DFT results

Within mBEEF, Al$_{4}$In$_{4}$N$_{2}$As$_{3}$P$_{3}$ (space group Cm) (remark: doubtful: it includes the strain energy of another functional's geometry) is found to have a formation energy per atom of -0.39 eV atom⁻¹.
Within hybrid DFT (HSE06), Rh$_{4}$Sc$_{3}$YTe$_{4}$ (space group P-43m) is found to have a formation energy per atom of -1.38 eV atom⁻¹.
A 2D sheet of CaSr$_{2}$I$_{6}$ (space group C2/m) (1 layer) was studied in vdW-DF2, where its formation energy per atom equals -2.15 eV atom⁻¹.
Within r2SCAN+D3(BJ), Sn$_{2}$ZrS$_{4}$Se$_{2}$ (space group C2/m) is found to have a formation energy per atom of -0.93 eV atom⁻¹.
Rh3CuGa4 (space group I4/mmm) was studied in vdW-DF3-opt2 (remark: doubtful: it includes the strain energy of another functional's geometry), where its formation energy per atom equals -0.47 eV atom⁻¹.
Within BEEF-vdW, ZrTiCo2Ni12 (space group I4/mmm) (remark: doubtful: it includes the strain energy of another functional's geometry) is found to have a formation energy per atom of -0.15 eV atom⁻¹.
Within r2SCAN+rVV10, Sn$_{4}$Pb$_{4}$S$_{4}$TeSe$_{3}$ (space group Cm) (remark: doubtful: it includes the strain energy of another functional's geometry) is found to have a formation energy per atom of -0.55 eV atom⁻¹.
Ca6Sc2Cu5Au3 (space group I4mm) was studied in SevenNet-0 (machine-learned potential), where its formation energy per atom equals -0.39 eV atom⁻¹.
Au$_{4}$RbCs$_{3}$O$_{4}$ (space group Imm2) was studied in hybrid DFT (HSE06), where its formation energy per atom equals -0.80 eV atom⁻¹.
VBa$_{3}$O$_{6}$ (space group Cmc2$_{1}$) was studied in DFT-PBEsol, where its formation energy per atom equals -2.64 eV atom⁻¹.
Within DFT-PBEsol, Fe2Al (space group I41/amd) is found to have a formation energy per atom of -0.20 eV atom⁻¹.
SiSO (space group I212121) was studied in MACE-MPA-0 (machine-learned potential), where its formation energy per atom equals -1.68 eV atom⁻¹.
YPd2Zn4 (space group P42/mnm) was studied in PET-OMat-S (machine-learned potential), where its formation energy per atom equals -0.54 eV atom⁻¹.
Ni$_{2}$TiSi$_{2}$ (space group P4/nmm) was studied in DFT (r2SCAN), where its formation energy per atom equals -0.65 eV atom⁻¹.
Within r2SCAN-L, Sn$_{2}$NbS$_{6}$ (space group C2/m) (remark: doubtful: it includes the strain energy of another functional's geometry) is found to have a formation energy per atom of -0.68 eV atom⁻¹.
MgPdF6 (space group R-3) was studied in DFT-PBEsol, where its formation energy per atom equals -2.13 eV atom⁻¹.